Computed values

| compound | symmetry | system | functional | theoretical band gap [eV] |
|---|---|---|---|---|
| HgSbTe$_{2}$ | P$\bar{6}$m2 | - | PBEsol | 0.00 |
| (11$\bar{2}$0) AuCu$_{3}$OS surface | R3m | thickness t = 9.8 Å | HSE06 | 1.94 |